Computed values

clean m-ZrO$_2$($\bar{1}$11), C atom (bonded to 3 H and C) of intact adsorbed acetic acid, 0.75 nm⁻² coverage | r2SCAN+rVV10 (remark: at best metastable, as a reacted form is lower) | bond length d(C-H): 1.09 angstrom | bonded C–C distance: 1.51 angstrom | height h above the top non-H atom of the adsorbate-free slab: 2.0 angstrom
clean (100) surface of TiN, C atom (in C9H17HfN2; bonded to H, 2 C and Hf; one of 5 alike) of the adsorbed product of the step HfCp(NMe2)3 → Hf(C5H5)(NMe2)2* + NMe2*, 0.86 nm⁻² coverage | r2SCAN+rVV10 (remark: the program warned about the relaxation's electronic state; the product may have lower forms) | bond length d(C-H): 1.08 angstrom | C-C bond length (min): 1.41 angstrom | maximum C–C bond length: 1.43 angstrom | bond length d(C-Hf): 2.48 angstrom | height h above the top non-H atom of the adsorbate-free slab: 2.9 angstrom
bare Co(0001) surface, C atom (in C6H15NSi; bonded to H, N and 2 C; one of 2 alike) of reacted SiH3(NiPr2) (split into C6H15NSi (on Co) and 2 × H (on Co)), 1.19 nm⁻² coverage | r2SCAN+rVV10 (remark: other products may be lower) | bond length d(C-H): 1.10 angstrom | bond length d(C-N): 1.48 angstrom | bonded C–C distance: 1.52 angstrom | height h above the top non-H atom of the adsorbate-free slab: 3.8 angstrom
α-cristobalite SiO2(101) with 4.9 single silanols per nm², C atom (in C4H10Al; bonded to 2 H, C and Al; C-C 1.54 Å, C-Al 1.96 Å) of the adsorbed product of the step O-H* + AlEt3 → O-AlEt2* + C2H6, coverage 0.61 per nm² | r2SCAN+rVV10 (remark: the product may have lower forms) | bond length d(C-H): 1.10 angstrom | height h above the top non-H atom of the adsorbate-free slab: 2.1 angstrom
bare Ru(0001) surface, C atom (bonded to 3 H and C) of intact adsorbed butanal, 0.99 nm⁻² coverage | r2SCAN+rVV10 | bond length d(C-H): 1.09 angstrom | bonded C–C distance: 1.52 angstrom | height h above the top non-H atom of the adsorbate-free slab: 4.1 angstrom
AlN(10$\bar{1}$0) surface with every topmost Al capped by one NH$_2$ and every topmost N by one H, C atom (in C2H7AlN; bonded to 2 H, C and Al) of the adsorbed product of the step N-AlEt2* + NH3 → N-AlEt(NH2)* + C2H6 (earlier: AlEt3 monomer binds at N-H and loses Et as C2H6), 1.08 nm⁻² coverage | r2SCAN+rVV10 (remark: the product may have lower forms) | bond length d(C-H): 1.10 angstrom | bonded C–C distance: 1.54 angstrom | bond length d(C-Al): 2.00 angstrom | height h above the top non-H atom of the adsorbate-free slab: 1.4 angstrom
4H-silicon carbide [No. 186], pair made of a C interstitial and H at an interstitial site, 4H host, defect with charge +1 and Cs point-group symmetry | RPBE at r2SCAN's lattice | bond length r(C–H) in the defect centre: 1.103 angstrom
gaseous trifluoroacetylacetone (enol) (Htfac), C atom (bonded to 3 H and C), isolated-molecule calculation | r2SCAN+rVV10 | bond length d(C-H): 1.09 angstrom | bonded C–C distance: 1.48 angstrom